Calculated properties

* Ge3Si3N8 (Pm, #6), neutral Si vacancy (site 1 of 3), 28-atom cell: DFT-PBEsol mean outward shift of the defect site's first shell of neighbours 0.026 Å, largest shift of a host atom 0.186 Å
* SnGeSeTe (Pmc21): PBE0@PBE computed smallest direct gap 1.757 eV